Computed values

* TiNb3Al4 [Pmn2_1]: r²SCAN mean Bader charge (Ti) 0.90 e, mean Bader charge (Nb) -0.10 e, mean Bader charge (Al) -0.15 e